Calculated properties

When the (001) surface of monoclinic Hf<sub>2</sub>TiN<sub>2</sub> (space group C2/m, No. 12) (5.6-Å-thick slab) is calculated with DFT-PBEsol, the surface energy γ is 2.50 J m⁻².

We ran r²SCAN+rVV10 on the (10-10) surface of trigonal Co<sub>3</sub>AuSn<sub>2</sub> (space group P-3m1, No. 164) (7.5-Å-thick slab) (remark: doubtful: it includes the strain energy of another functional's geometry) and found that its surface energy γ is 1.12 J m⁻².

We ran DFT-r2SCAN on the (001) surface of orthorhombic La<sub>3</sub>Co (space group Pnma, No. 62) (9.7-Å-thick slab) and found that its surface energy γ is 0.93 J m⁻².

We ran DFT-HSE06 on the (010) surface of HfZrW2C4 (space group C2/m) (4.7 Å film) (remark: doubtful: it includes the strain energy of another functional's geometry) and found that its surface energy γ is 3.21 J m⁻².

We ran TM on the (11-20) surface of trigonal YGaN<sub>2</sub> (space group P3m1, No. 156) (5.3-Å-thick slab) (remark: doubtful: the cell isn't fully relaxed) and found that its surface energy γ is 1.12 J m⁻².

We ran MS-PBEl on the (10-10) surface of hexagonal LaY<sub>2</sub>In<sub>6</sub> (space group P6/mmm, No. 191) (7.4-Å-thick slab) (remark: doubtful: it includes the strain energy of another functional's geometry) and found that its surface energy γ is 0.77 J m⁻².

When the (110) surface of Ni3In4 (space group C2/m) (3.9 Å film) is calculated with HISS (remark: doubtful: it includes the strain energy of another functional's geometry), the surface energy γ is 1.21 J m⁻².

We ran r²SCAN+rVV10 on the (001) surface of monoclinic CaLaCuTe<sub>3</sub> (space group P2<sub>1</sub>/m, No. 11) (9.6-Å-thick slab) and found that its surface energy γ is 0.39 J m⁻².

We ran DFT-r2SCAN on the (110) surface of Co2GaAl (space group Fm-3m) (4.0 Å film) (remark: doubtful: it includes the strain energy of another functional's geometry) and found that its surface energy γ is 1.93 J m⁻².

When the (110) surface of Sc3Si (space group Pnma) (8.2 Å film) is calculated with DFT-HSE06 (remark: doubtful: it includes the strain energy of another functional's geometry), the surface energy γ is 1.43 J m⁻².

When the (10-11) surface of trigonal PbMn<sub>2</sub>Cl<sub>6</sub> (space group P-31m, No. 162) (12.4-Å-thick slab) is calculated with DFT-r2SCAN, the surface energy γ is 0.21 J m⁻².

We ran DFT (LDA) on the (11-20) surface of hexagonal YCuP (space group P-6m2, No. 187) (11.7-Å-thick slab) (remark: doubtful: it includes the strain energy of another functional's geometry) and found that its surface energy γ is 1.81 J m⁻².

When the (001) surface of orthorhombic TiCo (space group Cmcm, No. 63) (4.0-Å-thick slab) is calculated with DFT (LDA) (remark: doubtful: it includes the strain energy of another functional's geometry), the surface energy γ is 2.39 J m⁻².

We ran DFT (LDA) on the (100) surface of YCoSi (space group P4/nmm) (7.8 Å film) (remark: doubtful: it includes the strain energy of another functional's geometry) and found that its surface energy γ is 1.85 J m⁻².

We ran DFT-r2SCAN on the (100) surface of orthorhombic ordered Mg<sub>0.4</sub>Cd<sub>0.2</sub>Zn<sub>0.4</sub>Se (space group Imm2, No. 44) (8.2-Å-thick slab) and found that its surface energy γ is 0.44 J m⁻².

We ran vdW-DF3-opt2 on the (10-10) surface of hexagonal Sr<sub>2</sub>NiCu (space group P6<sub>3</sub>/mmc, No. 194) (10.8-Å-thick slab) (remark: doubtful: it includes the strain energy of another functional's geometry) and found that its surface energy γ is 0.83 J m⁻².

When the (010) surface of VMo2 (space group Cmcm) (6.5 Å film) is calculated with DFT-PBEsol, the surface energy γ is 3.31 J m⁻².

When the (100) surface of orthorhombic CdHg<sub>2</sub>STe<sub>2</sub> (space group Imm2, No. 44) (11.2-Å-thick slab) is calculated with Stillinger-Weber (force field), the surface energy γ is 0.53 J m⁻².

We ran DFT-HSE06 on the (001) surface of NbRhPt3 (space group Cmcm) (7.7 Å film) (remark: doubtful: it includes the strain energy of another functional's geometry) and found that its surface energy γ is 2.49 J m⁻².

When the (0001) surface of rhombohedral Ag<sub>3</sub>Ga<sub>2</sub> (space group R-3, No. 148) (10.7-Å-thick slab) is calculated with HISS (remark: doubtful: it includes the strain energy of another functional's geometry), the surface energy γ is 0.63 J m⁻².

We ran DFT-PBEsol on the (110) surface of NbCo2Cu (space group Fm-3m) (10.2 Å film) and found that its surface energy γ is 2.64 J m⁻².

We ran DFT-HSE06 on the (11-20) surface of trigonal BaVAsO<sub>6</sub> (space group P312, No. 149) (10.0-Å-thick slab) and found that its surface energy γ is 0.12 J m⁻².

When the (100) surface of Al2BP3 (space group Imm2) (9.0 Å film) is calculated with HSE12s (remark: doubtful: it includes the strain energy of another functional's geometry), the surface energy γ is 0.94 J m⁻².

We ran DFT-PBEsol on the (001) surface of Pd3AgZn (space group C2/m) (14.1 Å film) and found that its surface energy γ is 1.61 J m⁻².

When the (11-20) surface of trigonal MoCo<sub>3</sub>Si<sub>5</sub> (space group P3m1, No. 156) (5.7-Å-thick slab) is calculated with DFT (LDA) (remark: doubtful: it includes the strain energy of another functional's geometry), the surface energy γ is 2.37 J m⁻².

When the (100) surface of tetragonal RbMgAgTe<sub>2</sub> (space group I-4m2, No. 119) (11.2-Å-thick slab) is calculated with SevenNet-0 (machine-learned potential), the surface energy γ is 0.27 J m⁻².

When the (10-10) surface of hexagonal FrSnAs (space group P6<sub>3</sub>mc, No. 186) (3.7-Å-thick slab) is calculated with DFT-r2SCAN, the surface energy γ is 0.35 J m⁻².

We ran HSE12s on the (010) surface of monoclinic NbW<sub>3</sub>Mo<sub>6</sub> (space group P2<sub>1</sub>/m, No. 11) (6.7-Å-thick slab) (remark: doubtful: it includes the strain energy of another functional's geometry) and found that its surface energy γ is 3.55 J m⁻².

We ran DFT-PBEsol on the (110) surface of Ga8Sn (space group I4/mmm) (18.4 Å film) and found that its surface energy γ is 0.68 J m⁻².

We ran vdW-DF3-opt1 on the (001) surface of TiTa (space group P4/nmm) (12.9 Å film) and found that its surface energy γ is 1.74 J m⁻².

When the (010) surface of monoclinic RhZn<sub>2</sub>Ga (space group P2<sub>1</sub>/m, No. 11) (8.3-Å-thick slab) is calculated with TM (remark: doubtful: it includes the strain energy of another functional's geometry), the surface energy γ is 1.63 J m⁻².

When the (110) surface of tetragonal PtSe (space group P4<sub>2</sub>/m, No. 84) (11.9-Å-thick slab) is calculated with DFT (LDA) (remark: doubtful: it includes the strain energy of another functional's geometry), the surface energy γ is 1.34 J m⁻².